First-principles data

Compound  Space group  Theory  Im ε_inter at ħω = 3 eV  Im ε_inter at ħω = 5 eV
Sr2PdAg3In4  P-4m2  r2SCAN  4.5  4.0